DFT results

We ran PET-OMAD-S (machine-learned potential) on a neutral Se antisite on the Zn site (Se_Zn) (site 5 of 5) in MgZn5S4Se2 in Cm (24-atom supercell, elemental reference states) and found that its formation energy is 3.6 eV. We ran vdW-DF-cx on the (100) surface of Ag2B2SSe3 in C2 (4.5 Å film) and found that its electron affinity is 4.3 eV.